DFT results

ferroelectric orthorhombic HfO2, Ti-Y pair (Ti_{Hf}–Y_{Hf}), charge 0, spin 1/2, about C1 symmetry, nucleus: Ti with 7 O at 1.88 to 2.29 Å, part of the defect, 2.15 Å from the atom with the most spin by DD-PBE0 on HSE06 geometries (remark: transition-metal guests' couplings missed their lab check; a lower, rearranged state exists; much of the isotropic part may be the PAW potential's error; the electron may be partly the host's own; the orbital term is left out, and may be large) => ⁴⁷Ti isotropic hyperfine coupling constant 3.37 MHz
rutile (TiO2), Ta incorporated on the Ti sublattice (Ta_{Ti}), charge 0, spin 1/2, about C2v symmetry, nucleus: Ti with 6 O at 1.92 to 2.00 Å, 3.56 Å from the atom with the most spin, mean of 2 alike by DD-PBE0 on HSE06 geometries (remark: hardly checked against measurements for such a metal; the defect's images may have set the spin's place; much of the isotropic part may be the PAW potential's error; the orbital term is left out, and may be large) => ⁴⁷Ti isotropic hyperfine coupling constant -2.15 MHz
4H-SiC, Ti-F pair (Ti_{Si}–F_{i}), 4H polytype, charge 0, spin 1/2, on the quasi-cubic site of Si, about Cs symmetry, nucleus: Ti with 1 F at 1.87 Å, 4 C at 1.99 to 2.20 Å and 3 Si at 2.53 to 2.58 Å, part of the defect and with the most spin by DFT-HSE06 (remark: transition-metal guests' couplings missed their lab check; this charge is never the stable one; much of the isotropic part may be the PAW potential's error; the orbital term is left out, and may be large) => ⁴⁷Ti isotropic hyperfine coupling constant 29.3 MHz
HfZrO4 in No. 7, Mg-Ti pair (Mg_{Hf}–Ti_{Hf}), polar orthorhombic phase, Hf and Zr in alternate (001) planes, charge -1, spin 1/2, about C1 symmetry, nucleus: Ti with 7 O at 1.78 to 2.57 Å, part of the defect, 3.8 Å from the atom with the most spin by r2SCAN on HSE06 geometries (remark: transition-metal guests' couplings missed their lab check; this charge is never the stable one; in a test radical the isotropic part was over 25% off the all-electron value) => ⁴⁷Ti isotropic hyperfine coupling constant 0.34 MHz, ⁴⁷Ti anisotropic hyperfine coupling b (A∥ = a + 2b) -0.06 MHz
monoclinic ZrO2, Ti-vacancy pair (Ti_{Zr}–V_{O}), charge -1, spin 1/2, on the O site with 3 Zr at a mean 2.09 Å, about C1 symmetry, nucleus: Ti with 6 O at 2.04 to 2.40 Å, part of the defect and with the most spin by PBEsol on HSE06 geometries (remark: transition-metal guests' couplings missed their lab check; much of the isotropic part may be the PAW potential's error; the orbital term is left out, and may be large) => ⁴⁷Ti isotropic hyperfine coupling constant 17.5 MHz
MgO, Na-Ti pair (Na_{Mg}–Ti_{Mg}), charge 0, spin 1/2, about Cs symmetry, nucleus: Ti with 6 O at 1.98 to 2.12 Å, part of the defect and with the most spin by DD-PBE0 on HSE06 geometries (remark: transition-metal guests' couplings missed their lab check; much of the isotropic part may be the PAW potential's error; the orbital term is left out, and may be large) => ⁴⁷Ti isotropic hyperfine coupling constant 44.9 MHz
tetragonal SrTiO3 in I4/mcm, Mn on Ti's site, charge -1, spin 2, about C1 symmetry, nucleus: Ti with 6 O at 1.80 to 2.05 Å, 3.89 Å from the atom with the most spin by DFT-HSE06 (remark: hardly checked against measurements for such a metal; some of the distortion may be the host's own) => ⁴⁷Ti isotropic hyperfine coupling constant -0.87 MHz, ⁴⁷Ti anisotropic hyperfine coupling b (A∥ = a + 2b) -0.20 MHz